Computed values

ZrPd<sub>2</sub>Cu (I4/mmm)
functional: PET-MAD-S 1.6 (machine-learned potential)
incompressibility: 149 GPa

Cu2ZnSiS4 (Pmn21), Ga substituting for Cu, 12.5% Ga
functional: HSE06
computed largest gap near E<sub>F</sub>: 2.124 eV
computed energy gap between occupied and unoccupied states: 2.124 eV
observed: undoped Cu2ZnSiS4 (orthorhombic, wurtzite-derived, Pmn21): band gap 3.25 eV